With HSE06, we obtain for HfTaCoSi2 (I-4m2) (remark: doubtful: it includes the strain energy of another functional's geometry) an enthalpy of formation of -0.12 eV/atom. Calculations on PbZn₂SnS₄ (Pmmm, orthorhombic) with PET-MAD-S 1.6 (machine-learned potential) yield an enthalpy of formation of -0.45 eV/atom. Calculations on CaZn (Cmcm, orthorhombic) with r2SCAN yield an enthalpy of formation of -0.25 eV/atom. With PET-OMAD-S (machine-learned potential), we obtain for In2Ga2P3As (R3m) an enthalpy of formation of -0.26 eV/atom. Calculations on CaZnOS (Cmc2₁, orthorhombic) with PBEsol yield an enthalpy of formation of -1.93 eV/atom. Calculations on C₁₆H₁₂Se₂ (P2₁, monoclinic) with SevenNet-l3i5+D3(BJ) (machine-learned potential) yield an enthalpy of formation of 0.00 eV/atom. Calculations on ZrMo₂Se₂Te₄ (P3m1, trigonal) with rVV10 yield an enthalpy of formation of -0.49 eV/atom. Calculations on MgMnCuPt (F4̄3m, cubic) with LDA (remark: not the ground state) yield an enthalpy of formation of -0.15 eV/atom. Calculations on AuAg (Pm-3m) with WC (remark: doubtful: it includes the strain energy of another functional's geometry) yield an enthalpy of formation of -0.02 eV/atom. As measured, Ag0.5Au0.5 (alloy, Fm-3m) has a formation enthalpy of -0.95 kcal/mol (solid solution). With MACE-MPA-0 (machine-learned potential), we obtain for MgNi₂Ga (P4₂/mmc, tetragonal) an enthalpy of formation of -0.32 eV/atom. With MACE-MPA-0 (machine-learned potential), we obtain for Fe7InN2 (P4/mmm) an enthalpy of formation of -0.05 eV/atom. With r2SCAN+rVV10, we obtain for Ca₃Re₂O₇ (I4/mmm, tetragonal) (remark: doubtful: it includes the strain energy of another functional's geometry) an enthalpy of formation of -2.35 eV/atom. Calculations on TaNbAu₈Ag₂ (P4/mmm, tetragonal) with PET-OMat-S (machine-learned potential) yield an enthalpy of formation of -0.09 eV/atom. Calculations on HfSn₃O₈ (C222, orthorhombic) with WC (remark: doubtful: it includes the strain energy of another functional's geometry) yield an enthalpy of formation of -2.02 eV/atom. With r2SCAN, we obtain for Pb4HgSe5 (I4/mmm) an enthalpy of formation of -0.55 eV/atom. Calculations on NbTa (Cmmm) with r2SCAN yield an enthalpy of formation of 0.00 eV/atom. With SevenNet-0 (machine-learned potential), we obtain for BaHSeI (P6₃mc, hexagonal) an enthalpy of formation of -1.30 eV/atom. With SevenNet-0 (machine-learned potential), we obtain for TiMnSe4 (C2/m) (remark: doubtful: it includes the strain energy of another functional's geometry) an enthalpy of formation of -0.71 eV/atom. Calculations on Ga₂GeSe₅ (Cmcm, orthorhombic) with r2SCAN yield an enthalpy of formation of -0.31 eV/atom. Calculations on CaAuAs (P6₃mc, hexagonal) with LDA (remark: doubtful: it includes the strain energy of another functional's geometry) yield an enthalpy of formation of -0.92 eV/atom. Calculations on Fe2Pt3Ni7 (C2/m) with optB86b-vdW (remark: doubtful: it includes the strain energy of another functional's geometry) yield an enthalpy of formation of -0.12 eV/atom. With AM05, we obtain for BeAu₂SiTe₄ (I4̄2m, tetragonal) an enthalpy of formation of -0.02 eV/atom. With r2SCAN, we obtain for BaLaNiBiO6 (Cm) (remark: doubtful: it includes the strain energy of another functional's geometry) an enthalpy of formation of -2.16 eV/atom. With LDA, we obtain for Sr₂CuH₆ (P3̄m1, trigonal) (remark: doubtful: it includes the strain energy of another functional's geometry) an enthalpy of formation of -0.46 eV/atom.